First-principles data

According to RPA@r2SCAN, PtCoSi4 (P4/mmm) (remark: doubtful: the cell and its end members may not have kept one structure) has an energy of mixing from CoSi2 and PtSi2 in the Fm-3m structure of -26.39 meV/atom.